Calculated properties

With r2SCAN meta-GGA, we obtain for CaPd9Hg2 (Fmmm) a rigidity modulus of 37 GPa and a Young modulus of 103 GPa. Calculations on LuB3C3 (P6_3/mcm, #193) with r2SCAN meta-GGA yield a rigidity modulus of 98 GPa and a Young modulus of 247 GPa. Calculations on ordered Ge0.875Si0.125 (R3m, #160) with the study of doping limits (r2SCAN, against HSE06's band edges) yield an E_F − E_V at the p-type doping limit of -1.63 eV and an n-type Fermi-level limit below E_C of -0.43 eV. With r2SCAN meta-GGA, we obtain for Zr4ScLa2S10 (C2/m, #12) a rigidity modulus of 49 GPa and a Young modulus of 125 GPa. Calculations on CoTeS (Pca2_1, #29) with r2SCAN meta-GGA yield a maximum magnetic moment on an individual atom of 1.11 μ_B, a μ_0M_s of 0.22 T, a magnitude of the spin polarisation P at the Fermi energy of 95 % and a FM stabilisation energy against the most favourable competing order of 89 meV per magnetic atom. Calculations on NbNaS6 (Cc, #9) with HSE06 hybrid DFT yield a calculated minimum vertical gap between the valence and conduction bands of 1.80 eV and a calculated band gap with SOC of 1.79 eV. With r2SCAN meta-GGA, we obtain for Na2Ge3P3 (C2/m, #12) a magnetization M of 0.00 Bohr magnetons per atom. With r2SCAN meta-GGA, we obtain for IrCo2 (P-3m1, #164) a cell volume per atom of 12.2 A^3/atom. With r2SCAN+rVV10, we obtain for Sn4Cd2Ag8GdLiSe8S8 (C2, #5) a cell volume per atom of 25.8 A^3/atom. With r2SCAN+D4, we obtain for AlGeTe (R-3m, #166) a mass per unit volume of 4.45 g/cm^3 and an energy relative to competing phases of -36 meV atom⁻¹. With r2SCAN meta-GGA, we obtain for the (01-1) surface of Mo6CaLi2Se8 (P-1, #2) (remark: may be polar) a surface energy σ of 0.44 J m-2. With r2SCAN meta-GGA, we obtain for Al3Na4HSi3O14 (Cc, #9) a stabilisation energy of the self-trapped hole relative to the delocalised hole of 1.75 eV and a self-trapped hole (STH) level above E_v of 3.58 eV.